Computed values

Task: estimate the ωB97M-V//r²SCAN+rVV10 result for (tert-butylimido)tris(dimethylamido)tantalum adsorbed on amorphous Si3N4 with 4.3 NH2 and 4.3 NH per nm² (1.16 nm² cell) (remark: not checked against measurements; crowded by its periodic images; one patch of a glass that a learned potential made; the slab has a lower form).
Answer: molecular adsorption energy (negative if bound) -1.27 eV

Q: What does optB88-vdW//r²SCAN+rVV10 give for isopropoxodimethylaluminium adsorbed on amorphous SiO2 surface bearing 4.1 OH groups per nm² (1.45 nm² of surface per supercell) (remark: not checked against measurements; one patch of a glass that a learned potential made; the reference surface relaxed to a lower form; the slab has a lower form)?
A: The molecular adsorption energy (negative if bound) is -1.93 eV.

Q: What does rev-vdW-DF2//r²SCAN+rVV10 give for bis(cyclopentadienyl)ruthenium adsorbed on a full inhibitor layer of trimethoxy(propyl)silane (bound by Si(nPr)(OMe)3 → SiC6H15O3* + ½ H2; 1.9 per nm²) on bare Ru(0001) (1.57 nm² cell) (remark: not checked against measurements)?
A: The molecular adsorption energy (negative if bound) is -0.62 eV.

Q: What does RPBE//r²SCAN+rVV10 give for H2O adsorbed on a full inhibitor layer of butanethiol (bound by BuSH → C4H9* + S* + ½ H2; 2.7 per nm²) on clean W(110) surface (1.48 nm² of surface per supercell) (remark: r2SCAN+rVV10 missed its lab check on layers' densities and losses; includes a rearrangement of the surface)?
A: The molecular adsorption energy (negative if bound) is -0.09 eV.